Computed values

formula; symmetry; system; experiment; functional; remark; result
LuScO2(11-20); R-3m; 8.6 Å slab; -; DFT-LDA; -; theoretical band gap 0.00 eV
CdHg4SSe4(010); Imm2; 8.6 Å slab; -; r2SCAN meta-GGA; -; valence band maximum below the vacuum level 5.65 eV
Ca3SbBr3; Pm-3m; neutral Sb(i), supercell of 28 atoms; -; DFT (PBEsol); -; largest host-atom relaxation distance 1.640 Å
Mg2GdAg; I4/mmm; -; -; r2SCAN meta-GGA; -; "DOS within ~0.4 eV of EF 0.446 states/eV per atom; highest spin moment of any atom 7.476 Bohr magnetons"
Sr2ScRuO6; R-3; neutral v(O), supercell of 30 atoms; -; HSE06 hybrid DFT; not the ground state; "theoretical width of the largest electronic gap close to EF 0.657 eV; theoretical ε(lowest unoccupied) − ε(highest occupied) 0.052 eV; total magnetization of the cell 7 Bohr magnetons; highest spin moment of any atom 1.697 Bohr magnetons"
TaNb2VN4; P-6m2; neutral Ta(V), supercell of 32 atoms; -; HSE06 hybrid DFT; -; DOS within ~0.4 eV of EF 0.050 states/eV per atom
ScGeSe; P4/nmm; (100) surface, 5.5 Å film; -; DFT (PBEsol); -; surface energy 1.29 J m⁻²
In4AlP3Sb2; I-4m2; Ti(In) (next to 4 P), on 1 of 12 sublattice sites; -; DFT (PBEsol); doubtful: it relaxed to a cell whose proportions differ from the given one's by over 8%; "total magnetization of the cell 0.972 Bohr magnetons; highest spin moment of any atom 0.652 Bohr magnetons"
ZnGeAs2; Ama2; -; ZnGeAs2 (I-42d): formation enthalpy = -0.19 eV/atom; r2SCAN meta-GGA; -; formation enthalpy -0.19 eV atom⁻¹
MgNiSi; I4/mmm; Ge substituting for Si, 1 in 10; -; DFT-LDA; -; DOS within ~0.4 eV of EF 0.508 states/eV per atom
Bi2Te3-type In2Te3; R-3m; Ta(In), with 25% tantalum; -; MS1; -; DOS within ~0.4 eV of EF 0.498 states/eV per atom
Hf2TiCrN4(100); I-4m2; 10.9 Å slab; -; r2SCAN+rVV10; -; theoretical band gap 0.00 eV
BiSbSTe2; Cm; 2D form, layer count 1; -; rev-vdW-DF2; doubtful; valence band maximum below the vacuum level 5.28 eV
TaSe2; P-6m2; S(Se) (site 1 of 4), on 1 of 24 sublattice sites; -; optB88-vdW; doubtful: it includes the strain energy of another functional's geometry; substitutional energy -0.73 eV
Lu5Sc3C6; P1; -; -; HSE06 hybrid DFT; -; average distance from Lu to its 3 nearest neighbors 2.355 Å
BaCrO4(001); Cmcm; 15.9 Å slab; -; rVV10; -; valence band maximum below the vacuum level 6.93 eV
Mn2ZrWO8(010); Cmmm; 3.5 Å slab; -; HSEsol; not the ground state; highest spin moment of any atom 3.488 Bohr magnetons
Mn3Fe4Co; Pmm2; -; -; MEAM (force field); -; "G_VRH 46.92 GPa; Young's modulus (Voigt–Reuss–Hill average) 128.7 GPa; highest zone-center phonon frequency of the computed cell 280.6 1/cm; alloy formation enthalpy from the Pmm2 parent compounds Mn3Fe5 and Mn3Co5 -28.86 meV atom⁻¹; VRH Poisson's ratio 0.371; polycrystalline longitudinal sound velocity 5.420 km s⁻¹"
Cr4Rh4Ni5(110); I4/m; 6.5 Å slab; -; r2SCAN+rVV10; -; net magnetization 0.94 Bohr magnetons per atom
MgSn2HgSe4; P2/m; neutral Mg(Sn) (site 1 of 2), 32-atom simulation cell, with respect to the elemental phases; -; PET-OMAD-S (machine-learned potential); -; ΔEf -1.41 eV
InGaB2P4; Amm2; -; -; r2SCAN meta-GGA; -; "unit-cell parameter a 3.539 Å; cell length b 7.101 Å; c 10.71 Å"
Zr4V2C3N3; P3m1; neutral Va(C) (site 2 of 3), supercell of 36 atoms; -; r2SCAN meta-GGA; doubtful; "DOS within ~0.4 eV of EF 0.358 states/eV per atom; spin polarisation near the Fermi level 34.96 %; total magnetization of the cell 6.642 Bohr magnetons; highest spin moment of any atom 1.554 Bohr magnetons"
Cu2SiTe3; Imm2; (100) surface, 6.3 Å film; -; r2SCAN meta-GGA; -; DOS within ~0.2 eV of EF 0.826 states/eV per atom
ZrRuIn; -; (010) surface slab, ~12 Å thick ({001} of the parent tetragonal lattice), outermost In replaced by Cd; -; HSE06 hybrid DFT; -; E_vac − EF 3.45 eV
V2Sn2S5Se3; Pm; Cl(Se) (site 2 of 3), on 1 of 6 sublattice sites; -; vdW-DF2; -; "total magnetization of the cell 4.396 Bohr magnetons; highest spin moment of any atom 1.329 Bohr magnetons"
Hf5TaRu6; Immm; neutral Hf(Ru) (next to 6 Hf, 6 Ru and 2 Ta), 24-atom simulation cell, with respect to the elemental phases; -; SCAN+rVV10; doubtful: it includes the strain energy of another functional's geometry; ΔEf 2.31 eV
TaFe2Al; P4/mmm; neutral Ta(Al), 32-atom simulation cell, with respect to the elemental phases; -; DFT-LDA; doubtful: it includes the strain energy of another functional's geometry; ΔEf 0.78 eV
Hf2Nb2CN2; Imm2; -; -; r2SCAN+SOC; doubtful: it includes the strain energy of another functional's geometry; formation enthalpy -1.19 eV atom⁻¹
Pt4Pd3Al; C2/m; Cd(Al), on 1 of 4 sublattice sites; -; DFT (PBEsol); -; DOS within ~0.4 eV of EF 1.008 states/eV per atom
Zn5S2Te3; I-4m2; -; -; HSE06 hybrid DFT; -; formation enthalpy -0.71 eV atom⁻¹
spinel Ni2GeO4; -; Pd(Ni), on 1 of 8 sublattice sites; -; r2SCAN meta-GGA; -; "unit-cell parameter a 8.286 Å; average bond length at the dopant site (6 nearest neighbors) 2.179 Å; relative change in volume per atom 2.356 %"
RuI3; P63/mcm; -; -; r2SCAN+rVV10; doubtful: the cell's symmetry or starting geometry may have kept it from a lower structure; DOS within ~0.4 eV of EF 0.871 states/eV per atom